Calculated properties

La2O3-HfO2 glass (36.1 mol% La2O3, balance HfO2) was studied in r2SCAN+rVV10 (remark: a learned potential made the glass), where its optical dielectric constant equals 4.17 and its static relative permittivity equals 22.3.
Se76As24 glass was studied in r2SCAN+rVV10 (remark: a learned potential made the glass), where its optical dielectric constant equals 7.99 and its static relative permittivity equals 11.1.